With PET-OMAD-S (machine-learned potential), we obtain for tetragonal ordered CdSn0.5Ge0.5As2 (P-42m) an energy of mixing from CdGeAs2 and CdSnAs2 in the P-4m2 structure of 0.870 meV/atom.
Calculations on a neutral As-on-Al antisite (site 4 of 6) in Al6As5Sb (P3m1) (48-atom cell, from the pure elements) with r2SCAN yield a formation energy of 2.58 eV.
With r2SCAN, we obtain for W9TlSi17 (C2) a lattice constant a of 13.96 Å, a lattice constant b of 8.042 Å and a lattice constant c of 8.134 Å.
With HSE12, we obtain for hexagonal TiTaAl (10-10) (P63/mmc) (3.9 Å slab) a theoretical band gap of 0.00 eV.
Calculations on a 2D sheet of monoclinic VSnPtSe6 (Cm) (2-layer) with r2SCAN+D3(BJ) yield a mean distance to the nearest neighbour of 2.532 Å, a height between the outermost atoms of 9.107 Å and a mean spacing of the layers of 5.966 Å.
Calculations on Bi substituting for Se in Cd2HgSeTe2 (Cmc21) (1 in 6) with r2SCAN+rVV10+SOC yield a substitution energy of 1.91 eV.
Calculations on tetragonal VRh4Pt4 (110) (I4/mmm) (11.5 Å slab) with r2SCAN yield a work function of 5.16 eV.
With rMS-RPBEl, we obtain for cubic Ag4GeSb3 (Pm-3m) a density of states within about 0.4 eV of the Fermi level of 0.482 states/eV per atom.